According to PBEsol, a (010) slab of orthorhombic Sn8AuPd (C222) (5.8 Å film) has a work function of 4.17 eV.
According to PBEsol, a (110) slab of tetragonal Al2CuNi (P4/mmm) (4.1 Å film) has a work function of 4.78 eV.
At the PBE level, a (100) film of PdNi5 (about 8 Å thick ({110} on the underlying cubic axes), with Co for the outermost Ni) shows a work function of 3.92 eV.
According to PBE, the (110) surface of LiAg2Cd (Fm-3m) (9.1 Å film) has a work function of 3.97 eV.